First-principles data

crystal & space group & case & theory & remark & volume [Å³ per atom] \\
\hline
SrAl₂Te₄ & I422, no. 97 & -1.5% (001) biaxial strain & MACE-MPA-0 (machine-learned potential) & - & 33.5 \\
barium metavanadate & Pbam, no. 55 & - & PET-OMat-S+D3(BJ) (machine-learned potential) & doubtful: it relaxed to a cell whose proportions differ from the given one's by over 8% & 13.0 \\